{"formula": "trigonal Co2MgO3", "sg": "P3m1, No. 156", "xc": "DFT (PBE)", "remark": "not the ground state; doubtful", "bulk modulus B [GPa]": 121}
{"formula": "orthorhombic NiPdGe2", "sg": "Pmn21, No. 31", "xc": "PET-OMat-S (machine-learned potential)", "bulk modulus B [GPa]": 122}
{"formula": "orthorhombic InSc2N3", "sg": "Immm, No. 71", "xc": "MACE-MPA-0 (machine-learned potential)", "bulk modulus B [GPa]": 173}
{"formula": "trigonal S (sulphur)", "sg": "P3121, No. 152", "xc": "DFT (PBEsol)", "bulk modulus B [GPa]": 12, "expt.": "S (orthorhombic, Fddd): bulk modulus 7.61 GPa"}
{"formula": "tetragonal ordered K3OBr0.5I0.5", "sg": "P4/mmm, No. 123", "xc": "DFT (PBE)", "bulk modulus B [GPa]": 19}
{"formula": "BaIrAgIn2", "sg": "I4mm", "xc": "PET-MAD-S 1.6 (machine-learned potential)", "bulk modulus B [GPa]": 60}
{"formula": "Ta3NbC4", "sg": "Pm-3m", "xc": "DFT (PBE)", "bulk modulus B [GPa]": 319}
{"formula": "hexagonal ordered W0.25Mo0.75S2", "sg": "P-6m2, No. 187", "xc": "PET-OMat-S+D3(BJ) (machine-learned potential)", "bulk modulus B [GPa]": 59}
{"formula": "ScAlO3", "sg": "Cm", "xc": "rigid-ion Morse (force field)", "bulk modulus B [GPa]": 176, "expt.": "ScAlO3 (GdFeO3-type perovskite, Pnma): bulk modulus 218 GPa (isothermal, from high-pressure compression)"}
{"formula": "monoclinic GaInScBN4", "sg": "P2/m, No. 10", "xc": "DFT (PBEsol)", "bulk modulus B [GPa]": 114}
{"formula": "hexagonal Zn2CuO3", "sg": "P63mc, No. 186", "xc": "MACE-MPA-0 (machine-learned potential)", "bulk modulus B [GPa]": 127}
{"formula": "monoclinic W2AlCuO8", "sg": "C2/c, No. 15", "xc": "PET-OMat-S (machine-learned potential)", "bulk modulus B [GPa]": 155}